Simulation summary

* orthorhombic BiCr2TaO8 (space group Cmmm): r2SCAN+U mean atoms-in-molecules (AIM) basin volume for Bi 12.7 Å^3, mean atoms-in-molecules (AIM) basin volume for Cr 7.9 Å^3, mean atoms-in-molecules (AIM) basin volume for Ta 8.9 Å^3, mean atoms-in-molecules (AIM) basin volume for O 12.3 Å^3
* monoclinic Sr2CoO4 (space group P2_1/c): r2SCAN+U mean atoms-in-molecules (AIM) basin volume for Sr 16.7 Å^3, mean atoms-in-molecules (AIM) basin volume for Co 8.8 Å^3, mean atoms-in-molecules (AIM) basin volume for O 15.5 Å^3
* Tl2CaCeS4 (space group P2/m): r2SCAN+rVV10 mean atoms-in-molecules (AIM) basin volume for Tl 29.9 Å^3, mean atoms-in-molecules (AIM) basin volume for Ca 13.4 Å^3, mean atoms-in-molecules (AIM) basin volume for Ce 18.6 Å^3, mean atoms-in-molecules (AIM) basin volume for S 29.9 Å^3
* YGaTe3 (space group Ama2): r2SCAN+rVV10 mean atoms-in-molecules (AIM) basin volume for Y 16.4 Å^3, mean atoms-in-molecules (AIM) basin volume for Ga 18.3 Å^3, mean atoms-in-molecules (AIM) basin volume for Te 46.5 Å^3
* triclinic BaAlCr2O8 (space group P1): r2SCAN+U mean atoms-in-molecules (AIM) basin volume for Ba 23.8 Å^3, mean atoms-in-molecules (AIM) basin volume for Al 3.2 Å^3, mean atoms-in-molecules (AIM) basin volume for Cr 7.4 Å^3, mean atoms-in-molecules (AIM) basin volume for O 15.7 Å^3
* β-copper(II) pyroarsenate: r2SCAN+U mean atoms-in-molecules (AIM) basin volume for Cu 9.6 Å^3, mean atoms-in-molecules (AIM) basin volume for As 7.0 Å^3, mean atoms-in-molecules (AIM) basin volume for O 13.6 Å^3
* tetragonal ordered Sc3In0.5Ga0.5 (space group P4/mmm): r²SCAN mean atoms-in-molecules (AIM) basin volume for Sc 17.0 Å^3, mean atoms-in-molecules (AIM) basin volume for In 39.6 Å^3, mean atoms-in-molecules (AIM) basin volume for Ga 35.5 Å^3
* orthorhombic Cs2AgHgCl5 (space group Cmc2_1): r2SCAN+rVV10 mean atoms-in-molecules (AIM) basin volume for Cs 36.7 Å^3, mean atoms-in-molecules (AIM) basin volume for Ag 24.6 Å^3, mean atoms-in-molecules (AIM) basin volume for Hg 20.8 Å^3, mean atoms-in-molecules (AIM) basin volume for Cl 31.9 Å^3
* cubic neodymium(III) oxide: r²SCAN mean atoms-in-molecules (AIM) basin volume for Nd 17.8 Å^3, mean atoms-in-molecules (AIM) basin volume for O 16.9 Å^3
* orthorhombic Pd8In2Ga (space group Immm): r²SCAN mean atoms-in-molecules (AIM) basin volume for Pd 17.1 Å^3, mean atoms-in-molecules (AIM) basin volume for In 14.8 Å^3, mean atoms-in-molecules (AIM) basin volume for Ga 11.5 Å^3
* Tl2InNpBr8 (space group P2/m): r2SCAN+U mean atoms-in-molecules (AIM) basin volume for Tl 33.6 Å^3, mean atoms-in-molecules (AIM) basin volume for In 15.8 Å^3, mean atoms-in-molecules (AIM) basin volume for Np 22.7 Å^3, mean atoms-in-molecules (AIM) basin volume for Br 41.1 Å^3
* triclinic IrP3O9 (space group P-1): r²SCAN mean atoms-in-molecules (AIM) basin volume for Ir 13.4 Å^3, mean atoms-in-molecules (AIM) basin volume for P 2.9 Å^3, mean atoms-in-molecules (AIM) basin volume for O 15.6 Å^3
* monoclinic CaPt2Bi2 (space group P2_1/m): r2SCAN+rVV10 mean atoms-in-molecules (AIM) basin volume for Ca 14.7 Å^3, mean atoms-in-molecules (AIM) basin volume for Pt 26.7 Å^3, mean atoms-in-molecules (AIM) basin volume for Bi 27.2 Å^3
* Ti6Nb5Pt (space group Immm): r²SCAN mean atoms-in-molecules (AIM) basin volume for Ti 11.7 Å^3, mean atoms-in-molecules (AIM) basin volume for Nb 21.4 Å^3, mean atoms-in-molecules (AIM) basin volume for Pt 26.0 Å^3
* monoclinic Ag2Te3Se4 (space group C2/c): r2SCAN+rVV10 mean atoms-in-molecules (AIM) basin volume for Ag 21.4 Å^3, mean atoms-in-molecules (AIM) basin volume for Te 30.9 Å^3, mean atoms-in-molecules (AIM) basin volume for Se 28.5 Å^3
* orthorhombic CdGa2Cl4 (space group Pbam): r2SCAN+rVV10 mean atoms-in-molecules (AIM) basin volume for Cd 15.8 Å^3, mean atoms-in-molecules (AIM) basin volume for Ga 25.7 Å^3, mean atoms-in-molecules (AIM) basin volume for Cl 28.4 Å^3